Calculated properties

[r2SCAN+rVV10] Pd5La2P2 [P4/mmm, no. 123]: density of states N(E) averaged over approximately E_F ± 0.4 eV = 0.285 states/eV per atom
[PBEsol] SrCa2Mg9 [R-3m], Eu substituting for Ca, 1 in 8: density of states N(E) averaged over approximately E_F ± 0.4 eV = 0.743 states/eV per atom, spin polarisation in the vicinity of the Fermi level = 15.43 %, total spin magnetic moment of the cell = 7.486 Bohr magnetons, maximum local spin moment = 6.987 Bohr magnetons